First-principles data

Task: estimate the r²SCAN result for Pd5CuCd4 (P4/mmm, no. 123) ([110] axis strained uniaxially by +3%).
Answer: mean transverse strain -0.977 %

Task: estimate the r²SCAN result for Ti3MoAl2 (P-3m1, no. 164) ([0001] axis strained uniaxially by +0.75%).
Answer: mean transverse strain -0.141 %

Task: estimate the r²SCAN result for NiAs-type niobium monosulfide ([11-20] axis strained uniaxially by -2.25%).
Answer: mean transverse strain 0.754 %

Q: What does PBEsol give for FeCo4In5 (P4/mmm) (+0.8% uniaxial strain along [110])?
A: The mean transverse strain is -0.266 %.

Q: What does r²SCAN give for Cu5SnSi (P4/mmm, no. 123) ([110] axis strained uniaxially by -3%)?
A: The mean transverse strain is 1.199 %.

Task: estimate the HSE06 result for Ge3Si3N8 (R3) (-3% uniaxial strain along [0001]).
Answer: mean transverse strain 0.607 %

Task: estimate the HSE06 result for Ba2LaRuO6 (R-3, no. 148) ([0001] axis strained uniaxially by +2%).
Answer: mean transverse strain -0.685 %

Q: What does HSE06 give for RaAs2O6 (P-31m, no. 162) ([1-100] axis strained uniaxially by +0.8%)?
A: The mean transverse strain is -0.211 %.

Task: estimate the r²SCAN result for Y2Cu2In (P4/mbm, no. 127) ([110] axis strained uniaxially by +0.8%).
Answer: mean transverse strain -0.263 %

Q: What does r²SCAN give for epsilon-nickel nitride ([1-100] axis strained uniaxially by -0.5%)?
A: The mean transverse strain is 0.181 %.

Task: estimate the r²SCAN result for Ga3Al3N4P2 (P3m1) (-3% uniaxial strain along [11-20]).
Answer: mean transverse strain 0.734 %

Task: estimate the PBEsol result for GdCuSTe (R-3m, no. 166) ([0001] axis strained uniaxially by +0.5%).
Answer: mean transverse strain -0.175 %

Task: estimate the r²SCAN result for Ni12AlSi3 (P4/mmm, no. 123) ([001] axis strained uniaxially by +4.5%).
Answer: mean transverse strain -1.389 %

Task: estimate the r²SCAN result for Mo4GaGeC2 (P-6m2, no. 187) ([0001] axis strained uniaxially by -4.5%).
Answer: mean transverse strain 1.922 %

Task: estimate the r²SCAN result for TaMoN (P4/nmm, no. 129) ([001] axis strained uniaxially by -2%).
Answer: mean transverse strain 0.477 %

Task: estimate the r²SCAN result for TaW4MoAs6 (P3m1, no. 156) ([0001] axis strained uniaxially by +1.6%).
Answer: mean transverse strain -0.938 %

Q: What does r²SCAN give for Rh5Pt4 (I4/mmm) (+1.5% uniaxial strain along [110])?
A: The mean transverse strain is -0.501 %.

Task: estimate the r²SCAN result for Ca5Ir3S12 (P-62m, no. 189) ([1-100] axis strained uniaxially by -0.8%).
Answer: mean transverse strain 0.322 %

Task: estimate the PBEsol result for AgAlGeS4 (I-4, no. 82) ([001] axis strained uniaxially by -2%).
Answer: mean transverse strain 0.944 %

Task: estimate the r²SCAN result for YPd5Se (P4/mmm, no. 123) ([001] axis strained uniaxially by +3%).
Answer: mean transverse strain -1.122 %

Task: estimate the r²SCAN result for Cd2ZnS2Te (P3m1, no. 156) ([1-100] axis strained uniaxially by +1.5%).
Answer: mean transverse strain -0.488 %

Task: estimate the r²SCAN result for B35 iron germanide ([0001] axis strained uniaxially by +3%).
Answer: mean transverse strain -0.351 %

Q: What does r²SCAN give for Sn3Ge12Pb (P3m1, no. 156) ([11-20] axis strained uniaxially by +0.5%)?
A: The mean transverse strain is -0.124 %.

Task: estimate the r2SCAN+D3(BJ) result for Bi3Se4 (R-3m, no. 166) ([0001] axis strained uniaxially by -1%).
Answer: mean transverse strain 0.225 %